Simulation summary

[ωB97M-V//ωB97X-D3(BJ)] gaseous Ir(allyl)(CO)3, name: (allyl)tricarbonyliridium: E(cation//cation) − E(cation//neutral) = -0.69 eV
[ωB97M-V//ωB97X-D3(BJ)] gaseous BOF2, name: difluorooxoboron: E(cation//cation) − E(cation//neutral) = -0.76 eV, anion relaxation energy (E_relaxed − E_neutral geometry) = -0.57 eV
[ωB97M-V//ωB97X-D3(BJ)] gaseous i-C3F7, name: heptafluoroisopropyl radical: E(cation//cation) − E(cation//neutral) = -0.87 eV, anion relaxation energy (E_relaxed − E_neutral geometry) = -0.93 eV
[ωB97M-V//ωB97X-D3(BJ)] gaseous V(NH2)2, name: diamidovanadium: E(cation//cation) − E(cation//neutral) = -0.31 eV
[ωB97M-V//ωB97X-D3(BJ)] gaseous SnCl2(OiPr), name: dichloro(isopropoxo)tin (remark: the ion is at best metastable): E(cation//cation) − E(cation//neutral) = -1.00 eV
[ωB97M-V//ωB97X-D3(BJ)] gaseous AlH, name: aluminium monohydride: E(cation//cation) − E(cation//neutral) = 0.00 eV
[ωB97M-V//ωB97X-D3(BJ)] gaseous MgH(OMe), name: hydrido(methoxo)magnesium: E(cation//cation) − E(cation//neutral) = -0.40 eV
[ωB97M-V//ωB97X-D3(BJ)] gaseous VO2Cl, name: chlorodioxovanadium: E(cation//cation) − E(cation//neutral) = -0.47 eV, anion relaxation energy (E_relaxed − E_neutral geometry) = -0.36 eV
[ωB97M-V//ωB97X-D3(BJ)] gaseous HC3N, name: cyanoacetylene: E(cation//cation) − E(cation//neutral) = -0.13 eV
[ωB97M-V//ωB97X-D3(BJ)] gaseous W(OMe)2, name: dimethoxotungsten (remark: a ground state's spin is unsure): E(cation//cation) − E(cation//neutral) = -0.06 eV
[ωB97M-V//ωB97X-D3(BJ)] gaseous Hf(CH2Ph)Cl3, name: (benzyl)trichlorohafnium: change in cation energy upon geometry optimization from the neutral structure (cation rearranges) = -1.00 eV, energy of the relaxed, rearranged anion relative to the anion at the neutral geometry = -0.37 eV
[ωB97M-V//ωB97X-D3(BJ)] gaseous Al(NMe3), name: (trimethylamine)aluminium: E(cation//cation) − E(cation//neutral) = -0.05 eV
[ωB97M-V//ωB97X-D3(BJ)] gaseous GaMe(hfac), name: (hexafluoroacetylacetonato)(methyl)gallium: E(cation//cation) − E(cation//neutral) = -0.51 eV
[ωB97M-V//ωB97X-D3(BJ)] gaseous MoO2H2, name: dihydridodioxomolybdenum: change in cation energy upon geometry optimization from the neutral structure (cation rearranges) = -3.58 eV, anion relaxation energy (E_relaxed − E_neutral geometry) = -0.52 eV
[ωB97M-V//ωB97X-D3(BJ)] gaseous Zn(allyl)Cl, name: (allyl)chlorozinc: E(cation//cation) − E(cation//neutral) = -0.48 eV
[ωB97M-V//ωB97X-D3(BJ)] gaseous Mo(Me-amd)2, name: bis(N,N'-dimethylacetamidinato)molybdenum: E(cation//cation) − E(cation//neutral) = -0.48 eV